Computed values

According to r²SCAN + T-matrix and Boltzmann transport, iridium at the carbon position (Ir_C) in 4H-carborundum (polytype 4H, cubic (k) C site, charge state +1, N_def = 1E20 cm^-3, carrier scattering of phonons omitted) (remark: this method missed its lab check on dopants that give free carriers; the defect's scattering is probably a little low) has a mode-averaged phonon-defect scattering rate at 2 THz with only the interatomic force constants (IFCs) perturbed of 0.12 ns⁻¹, a mode-averaged phonon-defect scattering rate at 3 THz with only the interatomic force constants (IFCs) perturbed of 0.68 ns⁻¹, a mode-averaged phonon-defect scattering rate at 4 THz with only the interatomic force constants (IFCs) perturbed of 4.9 ns⁻¹, a mode-averaged phonon-defect scattering rate at 6 THz with only the interatomic force constants (IFCs) perturbed of 85 ns⁻¹, a mode-averaged phonon-defect scattering rate at 8 THz with only the interatomic force constants (IFCs) perturbed of 110 ns⁻¹ and a mode-averaged phonon-defect scattering rate at 12 THz with only the interatomic force constants (IFCs) perturbed of 100 ns⁻¹. According to PBEsol (partly with r²SCAN force constants) + T-matrix and Boltzmann transport, hydrogen at the arsenic position (H_As) in aluminium arsenide (AlAs) (charge state 0, off-center H resembling a vacancy-interstitial pair, defect density 1e20 cm⁻³) (remark: the same calculation in r2SCAN missed its lab check) has a mode-averaged phonon-defect scattering rate at 0.5 THz with only the interatomic force constants (IFCs) perturbed of 0.11 ns⁻¹, a mode-averaged phonon-defect scattering rate at 1 THz with only the interatomic force constants (IFCs) perturbed of 3.5 ns⁻¹, a mode-averaged phonon-defect scattering rate at 1.5 THz with only the interatomic force constants (IFCs) perturbed of 130 ns⁻¹, a mode-averaged phonon-defect scattering rate at 2 THz with only the interatomic force constants (IFCs) perturbed of 89 ns⁻¹, a mode-averaged phonon-defect scattering rate at 3 THz with only the interatomic force constants (IFCs) perturbed of 91 ns⁻¹ and a mode-averaged phonon-defect scattering rate at 4 THz with only the interatomic force constants (IFCs) perturbed of 82 ns⁻¹. According to HSE06 (partly with r²SCAN force constants) + T-matrix and Boltzmann transport, silver at the aluminum position (Ag_Al) in sapphire (aluminum(III) oxide) (1×10²⁰ cm⁻³ defects in the -2 charge state, Ag displaced from the lattice site on relaxation, without phonon–carrier scattering) (remark: the same calculation in r2SCAN missed its lab check on dopants that give free carriers; the defect's scattering is probably a little low) has a mode-averaged phonon-defect scattering rate at 2 THz with only the interatomic force constants (IFCs) perturbed of 1.2 ns⁻¹, a mode-averaged phonon-defect scattering rate at 3 THz with only the interatomic force constants (IFCs) perturbed of 6.0 ns⁻¹, a mode-averaged phonon-defect scattering rate at 4 THz with only the interatomic force constants (IFCs) perturbed of 26 ns⁻¹, a mode-averaged phonon-defect scattering rate at 6 THz with only the interatomic force constants (IFCs) perturbed of 150 ns⁻¹, a mode-averaged phonon-defect scattering rate at 8 THz with only the interatomic force constants (IFCs) perturbed of 190 ns⁻¹ and a mode-averaged phonon-defect scattering rate at 12 THz with only the interatomic force constants (IFCs) perturbed of 220 ns⁻¹. According to HSE06 (partly with r²SCAN force constants) + T-matrix and Boltzmann transport, tellurium on a lattice site (Te_C) in diamond (carbon) (+2 charge state, 1 × 10²⁰ defects per cm³, excluding phonon scattering by free carriers) (remark: the same calculation in r2SCAN missed its lab check on dopants that give free carriers; from a small supercell, whose images affect the defect strongly) has a mode-averaged phonon-defect scattering rate at 4 THz with only the interatomic force constants (IFCs) perturbed of 0.19 ns⁻¹, a mode-averaged phonon-defect scattering rate at 6 THz with only the interatomic force constants (IFCs) perturbed of 1.0 ns⁻¹, a mode-averaged phonon-defect scattering rate at 8 THz with only the interatomic force constants (IFCs) perturbed of 3.7 ns⁻¹, a mode-averaged phonon-defect scattering rate at 12 THz with only the interatomic force constants (IFCs) perturbed of 29 ns⁻¹, a mode-averaged phonon-defect scattering rate at 16 THz with only the interatomic force constants (IFCs) perturbed of 160 ns⁻¹ and a mode-averaged phonon-defect scattering rate at 24 THz with only the interatomic force constants (IFCs) perturbed of 96 ns⁻¹. According to PBEsol (partly with r²SCAN force constants) + T-matrix and Boltzmann transport, sulfur on a lattice site (S_Si) in elemental silicon (Si) (net charge +1, 1 unpaired e⁻, 1E20 defects/cc, free-carrier scattering omitted) (remark: the same calculation in r2SCAN missed its lab check on dopants that give free carriers; leaves out scattering by the defect's spin or reorientation; from a small supercell, whose images affect the defect strongly) has a mode-averaged phonon-defect scattering rate at 1 THz with only the interatomic force constants (IFCs) perturbed of 0.37 ns⁻¹, a mode-averaged phonon-defect scattering rate at 1.5 THz with only the interatomic force constants (IFCs) perturbed of 2.2 ns⁻¹, a mode-averaged phonon-defect scattering rate at 2 THz with only the interatomic force constants (IFCs) perturbed of 9.8 ns⁻¹, a mode-averaged phonon-defect scattering rate at 3 THz with only the interatomic force constants (IFCs) perturbed of 130 ns⁻¹, a mode-averaged phonon-defect scattering rate at 4 THz with only the interatomic force constants (IFCs) perturbed of 79 ns⁻¹ and a mode-averaged phonon-defect scattering rate at 6 THz with only the interatomic force constants (IFCs) perturbed of 69 ns⁻¹. According to r²SCAN + T-matrix and Boltzmann transport, indium at the hafnium position (In_Hf) in monoclinic hafnium(IV) oxide (-1 charge state, 1 × 10²⁰ defects per cm³, excluding phonon scattering by free carriers) (remark: this method missed its lab check on dopants that give free carriers; the defect's scattering is probably a little low; the host's anharmonic force constants fit less well than usual) has a mode-averaged phonon-defect scattering rate at 1.5 THz with only the interatomic force constants (IFCs) perturbed of 1.0 ns⁻¹, a mode-averaged phonon-defect scattering rate at 2 THz with only the interatomic force constants (IFCs) perturbed of 3.5 ns⁻¹, a mode-averaged phonon-defect scattering rate at 3 THz with only the interatomic force constants (IFCs) perturbed of 18 ns⁻¹, a mode-averaged phonon-defect scattering rate at 4 THz with only the interatomic force constants (IFCs) perturbed of 20 ns⁻¹, a mode-averaged phonon-defect scattering rate at 6 THz with only the interatomic force constants (IFCs) perturbed of 31 ns⁻¹ and a mode-averaged phonon-defect scattering rate at 8 THz with only the interatomic force constants (IFCs) perturbed of 45 ns⁻¹. According to HSE06 (partly with r²SCAN force constants) + T-matrix and Boltzmann transport, interstitial F in diamond-cubic Ge in Fd-3m (charge -1, no free-carrier scattering, 1e20 defects/cm³) (remark: the same calculation in r2SCAN missed its lab check on dopants that give free carriers) has a mode-averaged phonon-defect scattering rate at 0.5 THz with only the interatomic force constants (IFCs) perturbed of 0.0049 ns⁻¹, a mode-averaged phonon-defect scattering rate at 1 THz with only the interatomic force constants (IFCs) perturbed of 0.092 ns⁻¹, a mode-averaged phonon-defect scattering rate at 1.5 THz with only the interatomic force constants (IFCs) perturbed of 1.1 ns⁻¹, a mode-averaged phonon-defect scattering rate at 2 THz with only the interatomic force constants (IFCs) perturbed of 50 ns⁻¹, a mode-averaged phonon-defect scattering rate at 3 THz with only the interatomic force constants (IFCs) perturbed of 24 ns⁻¹ and a mode-averaged phonon-defect scattering rate at 4 THz with only the interatomic force constants (IFCs) perturbed of 7.9 ns⁻¹. At the PBEsol (partly with r²SCAN force constants) + T-matrix and Boltzmann transport level, an oxygen interstitial defect (Oᵢ) in c-boron nitride (neutral defects at 1e20 cm⁻³) (remark: the same calculation in r2SCAN missed its lab check; from a small supercell, whose images affect the defect strongly) shows a mode-averaged phonon-defect scattering rate at 3 THz with only the interatomic force constants (IFCs) perturbed of 0.36 ns⁻¹, a mode-averaged phonon-defect scattering rate at 4 THz with only the interatomic force constants (IFCs) perturbed of 1.5 ns⁻¹, a mode-averaged phonon-defect scattering rate at 6 THz with only the interatomic force constants (IFCs) perturbed of 38 ns⁻¹, a mode-averaged phonon-defect scattering rate at 8 THz with only the interatomic force constants (IFCs) perturbed of 97 ns⁻¹, a mode-averaged phonon-defect scattering rate at 12 THz with only the interatomic force constants (IFCs) perturbed of 42 ns⁻¹ and a mode-averaged phonon-defect scattering rate at 16 THz with only the interatomic force constants (IFCs) perturbed of 64 ns⁻¹. At the PBEsol (partly with r²SCAN force constants) + T-matrix and Boltzmann transport level, oxygen at the nitrogen position (O_N) in aluminium nitride (AlN) (+1 charge state, 1 × 10²⁰ defects per cm³, excluding phonon scattering by free carriers) (remark: the same calculation in r2SCAN missed its lab check on dopants that give free carriers; the defect's scattering is probably a little low) shows a mode-averaged phonon-defect scattering rate at 2 THz with only the interatomic force constants (IFCs) perturbed of 0.033 ns⁻¹, a mode-averaged phonon-defect scattering rate at 3 THz with only the interatomic force constants (IFCs) perturbed of 0.20 ns⁻¹, a mode-averaged phonon-defect scattering rate at 4 THz with only the interatomic force constants (IFCs) perturbed of 0.67 ns⁻¹, a mode-averaged phonon-defect scattering rate at 6 THz with only the interatomic force constants (IFCs) perturbed of 4.9 ns⁻¹, a mode-averaged phonon-defect scattering rate at 8 THz with only the interatomic force constants (IFCs) perturbed of 22 ns⁻¹ and a mode-averaged phonon-defect scattering rate at 12 THz with only the interatomic force constants (IFCs) perturbed of 21 ns⁻¹. According to PBEsol (partly with r²SCAN force constants) + T-matrix and Boltzmann transport, zirconium at the gallium position (Zr_Ga) in β-gallium sesquioxide (1×10²⁰ defects per cm³ on octahedral gallium sites, each of charge +1, ignoring scattering by free electrons and holes) (remark: the same calculation in r2SCAN missed its lab check on dopants that give free carriers; the defect's scattering is probably a little low; the longest shear waves are probably too slow) has a mode-averaged phonon-defect scattering rate at 1 THz with only the interatomic force constants (IFCs) perturbed of 0.19 ns⁻¹. At the HSE06 (partly with r²SCAN force constants) + T-matrix and Boltzmann transport level, Mg on Zn's site in ZnInGaO4 in R3m (ordered model, neutral, 1e20 defects/cm³) (remark: the same calculation in r2SCAN missed its lab check; the real, disordered material conducts heat much less well) shows a mode-averaged phonon-defect scattering rate at 0.5 THz with only the interatomic force constants (IFCs) perturbed of 0.00028 ns⁻¹, a mode-averaged phonon-defect scattering rate at 1 THz with only the interatomic force constants (IFCs) perturbed of 0.0043 ns⁻¹, a mode-averaged phonon-defect scattering rate at 1.5 THz with only the interatomic force constants (IFCs) perturbed of 0.028 ns⁻¹, a mode-averaged phonon-defect scattering rate at 2 THz with only the interatomic force constants (IFCs) perturbed of 0.11 ns⁻¹, a mode-averaged phonon-defect scattering rate at 3 THz with only the interatomic force constants (IFCs) perturbed of 2.8 ns⁻¹ and a mode-averaged phonon-defect scattering rate at 4 THz with only the interatomic force constants (IFCs) perturbed of 4.5 ns⁻¹. According to PBEsol (partly with r²SCAN force constants) + T-matrix and Boltzmann transport, boron at the beryllium position (B_Be) in wurtzite beryllium monoxide in P6₃mc (1×10²⁰ cm⁻³ defects in the -1 charge state, B displaced from the lattice site on relaxation, without phonon–carrier scattering) (remark: the same calculation in r2SCAN missed its lab check on dopants that give free carriers; the defect's scattering is probably a little low) has a mode-averaged phonon-defect scattering rate at 3 THz with only the interatomic force constants (IFCs) perturbed of 4.8 ns⁻¹, a mode-averaged phonon-defect scattering rate at 4 THz with only the interatomic force constants (IFCs) perturbed of 25 ns⁻¹, a mode-averaged phonon-defect scattering rate at 6 THz with only the interatomic force constants (IFCs) perturbed of 160 ns⁻¹, a mode-averaged phonon-defect scattering rate at 8 THz with only the interatomic force constants (IFCs) perturbed of 130 ns⁻¹, a mode-averaged phonon-defect scattering rate at 12 THz with only the interatomic force constants (IFCs) perturbed of 160 ns⁻¹ and a mode-averaged phonon-defect scattering rate at 16 THz with only the interatomic force constants (IFCs) perturbed of 160 ns⁻¹. According to HSE06 (partly with r²SCAN force constants) + T-matrix and Boltzmann transport, zinc at the gallium position (Zn_Ga) in gallium(III) antimonide (GaSb) (-1 charge state, 1 × 10²⁰ defects per cm³, excluding phonon scattering by free carriers) (remark: the same calculation in r2SCAN missed its lab check on dopants that give free carriers; the defect's scattering is probably a little low) has a mode-averaged phonon-defect scattering rate at 0.5 THz with only the interatomic force constants (IFCs) perturbed of 0.0095 ns⁻¹, a mode-averaged phonon-defect scattering rate at 1 THz with only the interatomic force constants (IFCs) perturbed of 0.22 ns⁻¹, a mode-averaged phonon-defect scattering rate at 1.5 THz with only the interatomic force constants (IFCs) perturbed of 4.6 ns⁻¹, a mode-averaged phonon-defect scattering rate at 2 THz with only the interatomic force constants (IFCs) perturbed of 12 ns⁻¹ and a mode-averaged phonon-defect scattering rate at 3 THz with only the interatomic force constants (IFCs) perturbed of 1.7 ns⁻¹. At the HSE06 (partly with r²SCAN force constants) + T-matrix and Boltzmann transport level, erbium at the gallium position (Er_Ga) in gallium monoarsenide (GaAs) (neutral defects at 1e20 cm⁻³) (remark: the same calculation in r2SCAN missed its lab check; from a small supercell, whose images affect the defect strongly) shows a mode-averaged phonon-defect scattering rate at 0.5 THz with only the interatomic force constants (IFCs) perturbed of 0.12 ns⁻¹, a mode-averaged phonon-defect scattering rate at 1 THz with only the interatomic force constants (IFCs) perturbed of 2.9 ns⁻¹, a mode-averaged phonon-defect scattering rate at 1.5 THz with only the interatomic force constants (IFCs) perturbed of 63 ns⁻¹, a mode-averaged phonon-defect scattering rate at 2 THz with only the interatomic force constants (IFCs) perturbed of 120 ns⁻¹, a mode-averaged phonon-defect scattering rate at 3 THz with only the interatomic force constants (IFCs) perturbed of 45 ns⁻¹ and a mode-averaged phonon-defect scattering rate at 4 THz with only the interatomic force constants (IFCs) perturbed of 3.6 ns⁻¹. According to r²SCAN + T-matrix and Boltzmann transport, Cr on Mg's site in MgO in Fm-3m (charge +1, 3 unpaired electrons, no free-carrier scattering, 1e20 defects/cm³) (remark: this method missed its lab check on dopants that give free carriers; the defect's scattering is probably a little low; leaves out scattering by the defect's spin or reorientation) has a mode-averaged phonon-defect scattering rate at 2 THz with only the interatomic force constants (IFCs) perturbed of 0.012 ns⁻¹, a mode-averaged phonon-defect scattering rate at 3 THz with only the interatomic force constants (IFCs) perturbed of 0.061 ns⁻¹, a mode-averaged phonon-defect scattering rate at 4 THz with only the interatomic force constants (IFCs) perturbed of 0.22 ns⁻¹, a mode-averaged phonon-defect scattering rate at 6 THz with only the interatomic force constants (IFCs) perturbed of 2.6 ns⁻¹, a mode-averaged phonon-defect scattering rate at 8 THz with only the interatomic force constants (IFCs) perturbed of 22 ns⁻¹ and a mode-averaged phonon-defect scattering rate at 12 THz with only the interatomic force constants (IFCs) perturbed of 76 ns⁻¹. At the r²SCAN + T-matrix and Boltzmann transport level, oxygen at the phosphorus position (O_P) in indium monophosphide (InP) (neutral charge state, 1 unpaired electron, defect concentration 1 × 10²⁰ cm⁻³) (remark: this method missed its lab check; leaves out scattering by the defect's spin or reorientation) shows a mode-averaged phonon-defect scattering rate at 0.5 THz with only the interatomic force constants (IFCs) perturbed of 0.016 ns⁻¹, a mode-averaged phonon-defect scattering rate at 1 THz with only the interatomic force constants (IFCs) perturbed of 0.45 ns⁻¹, a mode-averaged phonon-defect scattering rate at 1.5 THz with only the interatomic force constants (IFCs) perturbed of 4.3 ns⁻¹, a mode-averaged phonon-defect scattering rate at 2 THz with only the interatomic force constants (IFCs) perturbed of 27 ns⁻¹ and a mode-averaged phonon-defect scattering rate at 3 THz with only the interatomic force constants (IFCs) perturbed of 13 ns⁻¹.